| formula | case | theory | remark | adsorbate binding energy Eb (more negative = stronger binding) [eV] |
|---|---|---|---|---|
| ZrBr4-adsorbed α-cristobalite SiO2 (101) surface, 4.9 single silanol groups/nm² | 0.61 intact molecules per nm² | ωB97M-V//r²SCAN+rVV10 | the same calculation in r2SCAN+rVV10 missed its lab check | -1.23 |